First-principles data

Within DFT (PBEsol), ZrCo4Cu in F-43m, cubic (spins tetrahedral) (remark: doubtful) is found to have a density of states within about 0.2 eV of the Fermi level of 1.815 states/eV per atom.
Within DFT (PBEsol), MgCu8 in I4/mmm, tetragonal (on the lattice of MgZn8) is found to have a density of states within about 0.2 eV of the Fermi level of 0.348 states/eV per atom.
Within AM05, Sn2Si4GeC in Pm is found to have a density of states within about 0.2 eV of the Fermi level of 0.114 states/eV per atom.
Al3MoRu2 in P4/mmm, tetragonal (on the lattice of Ti3MoRu2) was studied in DFT-LDA, where its density of states within about 0.2 eV of the Fermi level equals 0.781 states/eV per atom.
Ti2TaS6 in C2/m, monoclinic was studied in rVV10, where its density of states within about 0.2 eV of the Fermi level equals 0.435 states/eV per atom.
Cu2SnGeO6 in Pmm2, orthorhombic (-1.5% biaxial strain in the (001) plane, other dimensions held) was studied in DFT-LDA, where its density of states within about 0.2 eV of the Fermi level equals 0.470 states/eV per atom.
A15 Ti3Ir was studied in DFT-LDA, where its density of states within about 0.2 eV of the Fermi level equals 1.357 states/eV per atom.
MoReIrGe in F-43m, cubic was studied in DFT (PBEsol), where its density of states within about 0.2 eV of the Fermi level equals 1.043 states/eV per atom and its mean Fermi velocity equals 2.824 10⁵ m/s.
Within r2SCAN+rVV10, Ta2MoSe4Te2 in P3m1, trigonal (+1.5% biaxial strain in the (0001) plane) is found to have a density of states within about 0.2 eV of the Fermi level of 0.656 states/eV per atom, an energy relative to the unstrained cell of 6.448 meV/atom and a mean in-plane stress, positive in tension of 2.748 GPa.
Within DFT (PBEsol), HfPdNiAl in F-43m, cubic (on the lattice of HfPdAuAl) is found to have a density of states within about 0.2 eV of the Fermi level of 0.697 states/eV per atom, a mean Fermi velocity of 4.179 10⁵ m/s and a largest spin moment on one atom of 0.000 μB.
Sr4Zn3Ga in Pmm2, orthorhombic was studied in DFT-LDA (remark: doubtful: it relaxed to a cell whose proportions differ from the given one's by over 8%), where its density of states within about 0.2 eV of the Fermi level equals 0.887 states/eV per atom.
TiMnIr6 in P-6m2, hexagonal was studied in TPSS, where its density of states within about 0.2 eV of the Fermi level equals 0.791 states/eV per atom, its spin polarisation near the Fermi level equals 37.19 % and its largest spin moment on one atom equals 2.288 μB.
L12 TiCo3 in Pm-3m, cubic (+3% biaxial strain in the (110) plane) was studied in r2SCAN meta-GGA (remark: doubtful), where its density of states within about 0.2 eV of the Fermi level equals 0.825 states/eV per atom, its mean Fermi velocity equals 2.719 10⁵ m/s, its spin polarisation near the Fermi level equals -92.14 %, its largest spin moment on one atom equals 1.378 μB, its energy relative to the unstrained cell equals 21.69 meV/atom and its mean in-plane stress, positive in tension equals 10.03 GPa.
Within r2SCAN meta-GGA, Hf2NbSb in P4/mmm, tetragonal is found to have a density of states within about 0.2 eV of the Fermi level of 0.576 states/eV per atom and a mean Fermi velocity of 4.550 10⁵ m/s.
NbSn2Se6 in C2/m was studied in rev-vdW-DF2, where its density of states within about 0.2 eV of the Fermi level equals 0.283 states/eV per atom.
Ni4IrCu2 in C2/m, monoclinic was studied in OFR2, where its density of states within about 0.2 eV of the Fermi level equals 1.397 states/eV per atom.
Within DFT (PBEsol), AuCu2GeTe4 in I-42m, tetragonal (+3% biaxial strain in the (001) plane) is found to have a density of states within about 0.2 eV of the Fermi level of 0.483 states/eV per atom, an energy relative to the unstrained cell of 7.806 meV/atom and a mean in-plane stress, positive in tension of 1.532 GPa.
ZrTiVN3 in P3m1, trigonal was studied in DFT (PBEsol), where its density of states within about 0.2 eV of the Fermi level equals 0.515 states/eV per atom.
Within DFT (PBEsol), Ir2Co3PtAl2 in Pmmm, orthorhombic (+0.5% biaxial strain in the (001) plane) is found to have a density of states within about 0.2 eV of the Fermi level of 1.201 states/eV per atom, a spin polarisation near the Fermi level of -27.92 %, a largest spin moment on one atom of 1.564 μB, an energy relative to the unstrained cell of 0.498 meV/atom and a mean in-plane stress, positive in tension of 1.165 GPa.
Within rev-vdW-DF2, AgTi4 in R-3m, rhombohedral (on the lattice of AgAl4) is found to have a density of states within about 0.2 eV of the Fermi level of 1.286 states/eV per atom.
Within GW (G₀W₀@PBEsol), HfPt2Al in Fm-3m, cubic is found to have a density of states within about 0.2 eV of the Fermi level of 0.510 states/eV per atom and a mean Fermi velocity of 6.668 10⁵ m/s.
Within DFT (PBEsol), MnFeZrGe2 in I-4m2, tetragonal (at 1.5 GPa) is found to have a density of states within about 0.2 eV of the Fermi level of 0.649 states/eV per atom, a spin polarisation near the Fermi level of -31.27 % and a largest spin moment on one atom of 2.234 μB.
Within HSE06 hybrid DFT, Co2Pt7 in P-31m, trigonal is found to have a density of states within about 0.2 eV of the Fermi level of 0.450 states/eV per atom, a spin polarisation near the Fermi level of -24.30 % and a largest spin moment on one atom of 2.471 μB.
Within SG4, Lu2NiGa in P4/mmm, tetragonal is found to have a density of states within about 0.2 eV of the Fermi level of 0.531 states/eV per atom and a mean Fermi velocity of 4.443 10⁵ m/s.